Calculated properties

At the level of a mean-field microkinetic model on r2SCAN+rVV10//rev-vdW-DF2 (worse than guessing on published processes), HfSi-on-HfSi(210) thermal ALD (Si-terminated surface, b < c < a) with HfI4 in the first half-cycle and SiH3N(CH3)2 in the second (doses: 10 Pa for 2 s then 100 Pa for 10 s, with 5 s purges) (remark: this model missed its lab check; some by-products' volatility is assumed; saturation is unsure, as dense layers rebuild the surface; no growth of HfSi; that may be false, as this functional puts deposition too far uphill) shows a net growth per cycle (GPC) of Hf at 400 °C of 0.00 atoms/nm² and a net growth per cycle (GPC) of Si at 400 °C of 0.00 atoms/nm².
At the level of a mean-field microkinetic model on rev-vdW-DF2 (worse than guessing on published processes), thermal ALD of HfN on Hf/N-terminated HfN(100) from Hf(N(CH3)2)4, then (CH3)2NNH2 (doses: 10 Pa for 2 s then 100 Pa for 10 s, with 5 s purges) (remark: this model missed its lab check; the model lacks some of a nitride's states, so a lack of growth may be false; growth from the precursor alone may be false; the model has no sink for the precursor's carbon, so any that stays limits growth; saturation is unsure, as dense layers rebuild the surface; self-limited growth, off the film's composition) shows a net growth per cycle (GPC) of Hf at 300 °C of 1.9 atoms/nm² and a net growth per cycle (GPC) of N at 300 °C of 2.5 atoms/nm².